DFT results

vdW-DF-cx predicts that B3 In1 N4 (space group P6̄m2, hexagonal) (remark: doubtful: the gap is so narrow that the bands may be inverted) has a harmonic mean of the directional hole effective masses of 0.238 m₀.

GGA-PBE predicts that ordered PdGe₀.₂₅Si₀.₇₅ (space group R3, rhombohedral) (at the lattice parameters of Ni₄GeSi₃) has a calculated bandgap of 0.0 eV.

GGA-PBEsol predicts that MgCdW2O8 (space group P2) (remark: doubtful) has a harmonic mean of the directional hole effective masses of 2.335 m₀.

SevenNet-l3i5 (machine-learned potential) predicts that Hf1 Mo1 Si1 (space group Pnma, orthorhombic) (+1.5% equibiaxial strain in (001)) has a volume of 17 Å³ per atom.

PET-OMAD-S+D3(BJ) (machine-learned potential) gives F1 H1 Sr1 (space group F4̄3m, cubic) a volume of 16 Å³ per atom.

GGA-PBE predicts that Fe8Co5Ni3 (space group P2/m) (+1.6% biaxial strain in the (001) plane, other dimensions held) has a D(E) averaged from about 0.4 eV below to about 0.4 eV above EF of 0.963 states/eV per atom, a spin polarisation of the electronic states near the Fermi level of -67.98 %, a maximum local spin moment of 2.790 μ_B, an elastic strain energy of 6.769 meV/atom and a mean in-plane stress σ∥ (positive = tensile) of 6.064 GPa.

GGA-PBEsol gives Rb1 S2 Se2 Tl1 Yb2 (space group R3m, rhombohedral) a volume of 26 Å³ per atom.

MACE-MPA-0 (machine-learned potential) predicts that ordered In₀.₅Ga₀.₅N (space group R3m, rhombohedral) (remark: without LO-TO splitting) has a top zone-centre optical mode of 636 cm-1.

optB86b-vdW gives Co3 Ga1 Ge1 Mn3 (space group P4mm, tetragonal) a D(E) averaged from about 0.2 eV below to about 0.2 eV above EF of 0.910 states/eV per atom, a spin polarisation of the electronic states near the Fermi level of 6.53 % and a maximum local spin moment of 2.265 μ_B.

PET-OMat-S (machine-learned potential) predicts that ordered Hf₀.₅Ti₀.₅O₂ (space group C2/m, monoclinic) (+1% equibiaxial strain in (010)) has an elastic strain energy of 2.638 meV/atom and a mean in-plane stress σ∥ (positive = tensile) of 3.181 GPa.

PET-OMat-S+D3(BJ) (machine-learned potential) predicts that an ultrathin sheet of S2 W1 (biaxial strain ε∥ = +1%) has a lowest zone-centre optic mode frequency (negative when imaginary) of 288.3 cm-1.

mBJ predicts that O4 Ta1 V1 (space group Cmc2₁, orthorhombic) (pressurized to 10 GPa) has a magnetic moment per atom of 0.3 μB per atom.

GGA-PBEsol gives ErNi4Ag (space group F-43m) an a-axis length of 6.854 Å, a mass per unit volume of 10.52 g/cm³, an average nearest-neighbour interatomic distance of 2.556 Å, a min. Ag–1NN distance of 2.840 Å and a distance from Ag to its farthest first-shell neighbor of 2.968 Å.

HSE06 hybrid DFT predicts that Pb2 Se3 Te1 Zn2 (space group Pm, monoclinic) has a calculated bandgap of 1.3 eV.

HSE06@PBE predicts that Br1 K1 O3 (space group R3m, rhombohedral) (-3% equibiaxial strain in (0001)) has a calculated bandgap of 5.2 eV.

PET-OMat-S (machine-learned potential) gives C1 N1 Ta1 W1 (space group P3m1, trigonal) a lowest zone-centre optic mode frequency (negative when imaginary) of 63.36 cm-1.

GGA-PBE gives ordered Mg₀.₆Zn₀.₄O (space group R3̄m, rhombohedral) (-4.5% equibiaxial strain in (0001)) a harmonic mean of the directional hole effective masses of 1.122 m₀, an elastic strain energy of 46.96 meV/atom and a mean in-plane stress σ∥ (positive = tensile) of -18.24 GPa.

r2SCAN+D3(BJ) gives rock-salt GeC (space group Fm-3m) a volume of 10 Å³ per atom.

optB88-vdW predicts that C2 Si1 Ti1 (space group P6₃mc, hexagonal) (remark: doubtful) has an electron band mass of 0.57 m₀.

GGA-PBEsol predicts that Al1 F5 Ni1 (space group C2/m, monoclinic) (-1.6% equibiaxial strain in (001)) has an a-axis length of 6.936 Å, a b-axis lattice constant of 7.406 Å, a c lattice constant of 3.444 Å, a mass per unit volume of 3.908 g/cm³, an average nearest-neighbour interatomic distance of 1.799 Å and a min. Al–1NN distance of 1.722 Å.

revTPSS predicts that Cu3 Ni1 Pt2 (space group P3̄m1, trigonal) has a D(E) averaged from about 0.2 eV below to about 0.2 eV above EF of 0.752 states/eV per atom, a spin polarisation of the electronic states near the Fermi level of -47.65 % and a maximum local spin moment of 0.790 μ_B.

GGA-PBEsol gives Co1 Ge1 Pt1 (space group F4̄3m, cubic) a D(E) averaged from about 0.2 eV below to about 0.2 eV above EF of 0.566 states/eV per atom, an average vF of 5.018 10⁵ m/s, an orientationally averaged unscreened plasma frequency of 5.383 eV and a directionally averaged resistivity–mean free path product of 9.653 10⁻¹⁶ Ω m².

r2SCAN meta-GGA predicts that Sb1 Se10 Ta3 (space group P4mm, tetragonal) has a D(E) averaged from about 0.4 eV below to about 0.4 eV above EF of 0.315 states/eV per atom.

r2SCAN meta-GGA predicts that Al3 Cu1 (space group P4/mmm, tetragonal) has a volume of 15 Å³ per atom.

revPBE gives brannerite-type CdV2O6 (space group C2/m) (+1% biaxial strain in the (010) plane) a harmonic mean of the directional hole effective masses of 1.166 m₀.

HSE03 gives an ultrathin sheet of Pd1 S5 Ta2 (remark: doubtful: the step to a band edge, which was taken from another method's bands, may not hold here) a work function φ of 5.5 eV.

GGA-PBE predicts that Al2 Ga1 In1 O6 (space group R3, rhombohedral) (under uniaxial strain of +4.5% in the [11̄00] direction) has a volume of 10 Å³ per atom.

PET-OMat-S (machine-learned potential) predicts that wurtzite AlN (space group P6₃mc, hexagonal) (under uniaxial strain of +0.8% in the [0001] direction) has a lowest zone-centre optic mode frequency (negative when imaginary) of 233.4 cm-1.

r2SCAN+rVV10 gives Pb1 Se2 Zn1 (space group Cm, monoclinic) a volume of 28 Å³ per atom.

HSEsol predicts that Bi2FeAlO6 (space group R3) (remark: not the ground state) has a maximum local spin moment of 4.184 μ_B.

PBE+D3 predicts that As1 Ca1 I1 Mg1 (space group Pmm2, orthorhombic) (+1.5% equibiaxial strain in (001)) has an elastic strain energy of 1.310 meV/atom and a mean in-plane stress σ∥ (positive = tensile) of 0.396 GPa.

GLLB-SC predicts that ordered GeS₀.₅Se₀.₅ (space group P2₁/m, monoclinic) has a harmonic mean of the directional hole effective masses of 0.529 m₀.